Simulation summary

Task: estimate the HSE06 result for oxygen vacancy (V_O) in the vicinity of the HfO₂/Ge(001) interface (in a-HfO₂ at a distance of 4.6 Å from interface 1, where the upper Ge(001) surface meets HfO₂, at a position bonded to 3 Hf) (remark: one site in one model).
Answer: net spin moment (charge state +2) 0.00 μB and shortest distance across the vacancy, Hf-Hf (charge state +2) 4.08 Å

Task: estimate the RPBE//rev-vdW-DF2 result for the elementary step Al(CH₃CH(CH₂)CH₃)3(a) + CuI(a) → Al(CH₃CH(CH₂)CH₃)3I(a) + Cu(a) on Al/Cu-terminated η2-CuAl (001) (axes b < c < a) (remark: a pose with a barely broken bond is lower; only an estimate, as no saddle converged).
Answer: activation barrier from the separately adsorbed reactants 1.18 eV

Q: What does ωB97M-V//ωB97X-D3(BJ) give for the reactant complex of the gas-phase oxidative addition CuI + CH3OH → CuH(CH3O)I (singlet) (remark: not checked against measurements)?
A: The enthalpy at 298 K relative to the separated reactants is -104.9 kJ/mol.

Q: What does r2SCAN+rVV10//rev-vdW-DF2 give for the elementary step SiHCl₃* → SiHCl₂* + Cl* on NiSi(111) (Ni/Si termination, CO precoverage 8.6 nm⁻²) (in-plane cell area 1.16 nm²) (remark: the same calculation in rev-vdW-DF2 missed its lab check on clean surfaces' barriers; the surface itself rearranges; the layer rearranges into a higher form than its reference, and a lower one may exist; the barrier may be too high, as the path starts above the reactants' lowest state; further bonds break past the saddle)?
A: The reverse activation barrier from the separately adsorbed products is 2.68 eV.

Task: estimate the r2SCAN with semicore states result for an O atom (bonded to 2 In and 1 Zn at 1.93 to 2.13 Å) in amorphous In-Ga-Zn oxide (In:Ga:Zn = 5:1:6) (defect-free, quenched sample 5) (remark: such values missed their lab check; a learned potential made the glass).
Answer: quadrupole coupling C_Q of ¹⁷O 2.91 MHz

Q: What does r2SCAN give for an interstitial C atom in Re [P6₃/mmc] (P_CH₄ = P_H₂ = 1 bar, solid solution only, compounds not considered) (remark: this method missed its lab check on heats of solution)?
A: The log10 of the solubility in C atoms per host atom (100 °C) is -9.9 and the log10 of the solubility in C atoms per host atom (400 °C) is -3.3.

Q: What does rev-vdW-DF2 give for CH₃CH(CH₃)OH* → CH₃C(CH₃)OH* + H* on Ru(0001) precovered with 0.6 cymene nm⁻² (1.59 nm² cell, cymene: p-cymene)?
A: The C-H distance in the transition state (breaking bond) is 1.46 Å, the magnitude of the transition state's imaginary frequency (rigid slab) is 815 cm-1, the net Bader charge on the adsorbate in the transition state is -0.11 e and the zero-point correction to the forward barrier is -0.17 eV.

Task: estimate the HSE06 result for Ca at the Y position in cubic Y₂O₃ [Ia3̄] (charge 0, spin 1/2, on the Y site with 6 O at a mean 2.28 Å, about C1 symmetry, nucleus: Ca with 6 O at 2.29 to 2.52 Å, part of the defect, 2.52 Å from the atom with the most spin) (remark: a lower, rearranged state exists; the isotropic part lacks core polarization).
Answer: principal ⁴³Ca hyperfine value (smallest in size) -0.32 MHz, principal ⁴³Ca hyperfine value (middle in size) 1.66 MHz and principal ⁴³Ca hyperfine value (largest in size) 1.74 MHz

Q: What does B3LYP-D4/C-PCM give for the first transition state in the aqueous oxidation of the Si-H bond of SiH-H on an edge of a ten-atom cage cut from silicon and capped with H, as on a (100) face (a cluster model of silicon) by H2O2 with F⁻ (3 further explicit waters, etchant at 1 mol/L, its parts already together, multistep oxidation; at this point: Si-O forms and 2 H transfers)?
A: The Si-H distance (bond to the leaving group) is 1.486 Å, the magnitude of the imaginary frequency is 292 cm-1, the Si-O distance (forming bond) is 2.226 Å and the angle between the forming bond and the bond to the leaving group is 81 degrees.

Task: estimate the r2SCAN ΔSCF on HSE06 geometries result for a Si atom (bonded to 4 Si at 2.30 to 2.48 Å; 3.5 Å from the defect's centre; 2.6 Å into the Si from the interface) at an N dangling bond (backed by two Si) with added H (charge +2; 0.1 Å into the amorphous Si3N4 from the interface) in a stack of Si3N4 on Si(001) (remark: atoms' shifts narrowly missed their lab check; one small model of the interface; includes a wider rearrangement of the stack; the frozen core made Si's shifts 12% too large in test molecules).
Answer: core-level Si 2p binding-energy shift (relative to the mean line inside the Si without the defect) 0.54 eV

Q: What does harmonic transition-state theory on r2SCAN+rVV10//rev-vdW-DF2 give for the reaction TaH(NH2)Cp2* → TaHCp2(NH)* + H* on N-terminated ε-TaN(10-11) (remark: the same calculation in rev-vdW-DF2 missed its lab check on barriers; an adsorbate's ring lies on the surface, and has nearly left its metal)?
A: The log10 of the forward rate constant in s⁻¹ (200 °C) is 8.1, the log10 of the forward rate constant in s⁻¹ (300 °C) is 9.0 and the log10 of the forward rate constant in s⁻¹ (400 °C) is 9.6.

Task: estimate the r2SCAN ΔSCF on r2SCAN+rVV10 geometries result for a surface In atom (bonded to 5 O, and to Cl of the adsorbate; 1.3 Å below the adsorbate-free surface's top heavy atom) beside reacted TaCl5 (split into Cl4Ta (on In and O) and Cl (on In)) on bixbyite In₂O₃ exposing an adsorbate-free (111) plane (θ = 0.56 nm⁻²) (remark: its lab check passed, but had no case like this; its calibration, in a metal, may not carry over; other products may be lower).
Answer: core-level In 3d5/2 binding energy (from the vacuum level of the adsorbate-free surface, calibrated to one measured line) 449.90 eV

Q: What does LAK on r2SCAN geometries give for an In atom (bonded to 4 O and 1 H; to 5 O without the defect; 2.11 Å from the defect) at an O vacancy holding one H (charge -1; as H on metal; the missing O was bonded to 4 In; nearest metals In at 2.2 Å, In at 2.3 Å, In at 2.5 Å, In at 2.6 Å and Ga at 3.5 Å) in amorphous In-Ga-Zn oxide (In:Ga:Zn = 3:1:1) (remark: such values missed their lab check, which had only other elements; a learned potential made the glass; it may ionize in a larger cell; metals trap two of the electrons, and in HSE06 such forms are almost never as stable as charge +1)?
A: The quadrupole coupling C_Q of ¹¹⁵In is -293 MHz.

Q: What does DD-PBE0 on HSE06 geometries give for a pair made of P at the Si position and Al at the Si position in zircon-type ZrSiO₄ (charge +1, spin 1/2, about Cs symmetry, nucleus: Al with 4 O at 1.71 to 1.81 Å, part of the defect, 1.81 Å from the atom with the most spin)?
A: The net spin on the atom (in its Voronoi cell) is -0.005 electrons.

Q: What does r2SCAN+rVV10//rev-vdW-DF2 give for Mo(C₆H₆)₂ adsorbed on NH-precovered Mo(321) with 10.8 NH per nm² (in-plane cell area 1.67 nm²) (remark: the same calculation in rev-vdW-DF2 missed its lab check on clean surfaces; an adsorbed state may be short-lived; it may split as it lands; an adsorbate's ring lies on the surface, and has nearly left its metal; it binds differently on the clean surface)?
A: The change in adsorption energy from the clean surface (positive if weaker) is 5.13 eV.

Task: estimate the rev-vdW-DF2 result for the band of the antisymmetric C-H stretch of CH2 bonded to two C (2 modes per cell) at the reacting site after the step O-H* + Ir(MeCp)(chd) → O-Ir(chd)* + MeCpH (chd = 1,3-cyclohexadiene) on α-cristobalite SiO₂(101) slab bearing 4.9 single silanols (≡Si-OH) per square nanometer of surface (in-plane cell area of 1.6 nm²) (remark: the product may have lower forms).
Answer: mean length of the stretching bonds 1.102 Å

Q: What does r2SCAN+rVV10//rev-vdW-DF2 give for the Al(CH₃)–I bond-breaking step Al(CH₃)I* → Al(CH₃)* + I* on Al-terminated D023-ZrAl₃(110) (remark: this method puts whole depositions too far uphill)?
A: The reaction energy (each species adsorbed separately) is -0.29 eV.

Q: What does HSE06 give for a pair made of Zn at the Al position and Cl at the O position in alpha-Al₂O₃ [R3̄c] (charge +1, spin 1/2, about C1 symmetry, nucleus: Al with 5 O at 1.78 to 2.03 Å and 1 Cl at 2.25 Å, 2.03 Å from the atom with the most spin) (remark: the isotropic part lacks core polarization)?
A: The principal ²⁷Al hyperfine value (smallest in size) is -8.36 MHz, the principal ²⁷Al hyperfine value (middle in size) is -10.7 MHz and the principal ²⁷Al hyperfine value (largest in size) is -11.1 MHz.

Q: What does binary-encounter-Bethe (BEB) theory on G0W0 levels//ωB97X-D3(BJ) give for gaseous SiCl(OSiH3) (name: chloro(siloxo)silicon) (remark: this method missed its lab check)?
A: The peak total electron-impact ionization cross section is 12.3 Å².

Task: estimate the PBE0-D3(BJ)/SMD//B3LYP-D4 result for GeF₃-OSi(OH)₃ (cluster model of germanium silicate) undergoing acid hydrolysis of its Ge-O bond by H₃O⁺ in water (1 M etchant, 3 more waters treated explicitly, associative channel) (remark: this method missed its lab check; the change with temperature is unreliable).
Answer: log10 of the Eyring rate per bond in s⁻¹ (80 °C, 1 mol/L of etchant) 6.3 and log10 of the Eyring rate per bond in s⁻¹ (160 °C, 1 mol/L of etchant) 5.4

Q: What does RPBE ΔSCF on r2SCAN+rVV10 geometries give for a surface Ta atom (bonded to 10 Ta, and to Cl of the adsorbate; level with the adsorbate-free surface's top heavy atom; one of 3 alike) beside intact adsorbed SiMe3Cl on bare (110)-oriented tantalum surface (θ = 0.81 nm⁻²) (remark: its lab check passed, but had no case like this; at best metastable, as a reacted form is lower)?
A: The core-level Ta 4f7/2 binding energy (from the Fermi level, calibrated to one measured line) is 22.00 eV and the core-level Ta 4f7/2 binding-energy shift (relative to the substrate's own line) is 0.44 eV.

Task: estimate the harmonic transition-state theory on rev-vdW-DF2 result for MoCl₅* + Si* → MoCl₄* + SiCl* on tetragonal MoSi₂(110) with mixed Mo/Si termination (remark: this method missed its lab check on barriers).
Answer: log10 of the forward rate constant in s⁻¹ (200 °C, per site at unit coverages) 5.0, log10 of the forward rate constant in s⁻¹ (300 °C, per site at unit coverages) 6.4, log10 of the forward rate constant in s⁻¹ (400 °C, per site at unit coverages) 7.4 and log10 of the backward rate constant in s⁻¹ (300 °C, per site at unit coverages) 4.6

Q: What does r2SCAN+rVV10 give for the band of the Zn-O stretch of O bonded to Mo and Zn (2 modes per cell) at the reacting site after the step O-H* + MoO2Cl2 → O-MoO2Cl* + HCl on hydroxylated wurtzite ZnO(0001) slab carrying 5.6 bridging OH groups per square nanometer (in-plane cell area of 1.1 nm²) (remark: such values missed their lab check in r2SCAN+rVV10; the slab has an unscreened polarization field; the product may have lower forms)?
A: The harmonic wavenumber of the band's lowest mode is 419 cm-1, the harmonic wavenumber of the band's highest mode is 432 cm-1, the harmonic wavenumber (as seen by a field normal to the surface) is 430 cm-1 and the harmonic wavenumber (as seen by a field parallel to the surface) is 421 cm-1.

Task: estimate the r2SCAN+rVV10 result for initially unpassivated iridium (100) surface with oxygen adsorbed to an areal density of 13.6 atoms/nm² (surface area of 1.18 nm² per cell).
Answer: mean Bader charge (added O bonded to 2 Ir) -0.67 e and mean O-Ir bond length (added O bonded to 2 Ir) 1.918 Å

Q: What does HSE06+rVV10 on r2SCAN+rVV10 geometries give for one Zn atom on free-standing monolayer 1H-WSe2 with a vacancy of one W and three of its Se neighbours (cut from the upper face) (remark: not checked against measurements; leaving the opening costs more)?
A: The barrier to pass through the sheet from where it lands (from above) is 0.32 eV and the barrier to pass through the sheet from where it lands (from below) is 0.16 eV.

Task: estimate the HSE06 on r2SCAN+rVV10 geometries result for wurtzite GaN with Mg on 8.33% of the cation sites and Hf on 8.33% of the cation sites ((0001) film at +2% biaxial strain, one quasi-random Ga40Mg4Hf4N48 cell, lowest unconstrained path found for polarization reversal in 48 formula units) (remark: not checked against measurements).
Answer: switching barrier 87.3 meV per formula unit

Q: What does HSE06-D3(BJ)//r2SCAN+rVV10 give for the etch step (*N)2(*NH)Si(NH2) + HF(g) → (*N)(*NH)SiF(NH2) + *NH (HF breaking the Si-N back bond (to *N), with a neighbouring group of the surface as the proton's relay) on amorphous Si₃N₄ surface terminated with 4.3 NH₂ and 4.3 NH per nm² (Si site with initial Si-N bond lengths of 1.71, 1.71, 1.81 and 1.85 Å, cleavage of the 1.85 Å bond, 1.16 nm² surface cell) (remark: not checked against measurements; its edge-sharing tetrahedra may be unusually reactive; one patch of a glass that a learned potential made; one site of one small amorphous model; the surface is metastable, as it has a lower form)?
A: The reaction energy (from the separated reactants to the product) is -2.12 eV.

Q: What does ωB97M-V/C-PCM//B3LYP-D4 give for cleavage of the Sn-O bond of a Sn(OH)₃-OGa(OH)₂(H₂O) model cluster (oxide of In, Ga, Zn or Sn, e.g. IGZO, ITO) by H₃PO₄ in water (plus 3 explicit H2O, etchant conc. 1 M, route beginning with attachment of the incoming group to the metal) (remark: this method missed its lab check; includes the metal's uptake of water; the metal may hold too few waters; forms with a further bridge, which can be much lower, were left out)?
A: The Gibbs energy of the reactant complex relative to the separated reactants (25 °C) is -70.0 kJ/mol, the Gibbs energy of the first transition state relative to the separated reactants (Sn-O forms, 25 °C) is -67.2 kJ/mol, the Gibbs energy of the intermediate relative to the separated reactants (with the bond whole and a new group other than water on the metal, 25 °C) is -130.3 kJ/mol, the Gibbs energy of the second transition state relative to the separated reactants (Sn-O breaks and 2 H transfers, 25 °C) is -36.7 kJ/mol and the Gibbs energy of the product complex relative to the separated reactants (25 °C) is -84.4 kJ/mol.

Task: estimate the binary-encounter-Bethe (BEB) theory on G0W0 levels//ωB97X-D3(BJ) result for gaseous HfF4(NHMe2) (name: (dimethylamine)tetrafluorohafnium) (remark: not checked against measurements).
Answer: peak total electron-impact ionization cross section 16.2 Å² and electron energy at the peak of the ionization cross section 98 eV

Q: What does r2SCAN on HSE06 geometries give for Mg on C's site next to interstitial C in C [Fd-3m] (charge -1, spin 1/2, about Cs symmetry, nucleus: Mg with 11 C at 1.88 to 2.58 Å, part of the defect, 3.57 Å from the atom with the most spin) (remark: the isotropic part lacks core polarization)?
A: The isotropic ²⁵Mg hyperfine coupling a is -0.16 MHz and the axial ²⁵Mg hyperfine coupling b (A∥ = a + 2b) is 0.08 MHz.

Q: What does harmonic transition-state theory on RPBE//rev-vdW-DF2 give for the reaction AlH3Cl* → AlH2Cl* + H* on Al/Cu-terminated θ-CuAl2(101)?
A: The log10 of the forward rate constant in s⁻¹ (200 °C) is 9.9, the log10 of the forward rate constant in s⁻¹ (300 °C) is 10.4, the log10 of the forward rate constant in s⁻¹ (400 °C) is 10.8 and the log10 of the backward rate constant in s⁻¹ (300 °C, per site at unit coverages) is 5.8.

Q: What does PBEsol on HSE06 geometries give for Ti on Hf's site in HfSiO4 [I41/amd] (charge -2, spin 1, about Cs symmetry, nucleus: Ti with 8 O at 2.12 to 2.71 Å, part of the defect and with the most spin) (remark: not checked against measurements)?
A: The quadrupole coupling eQVzz/h of ⁴⁷Ti is -44.9 MHz.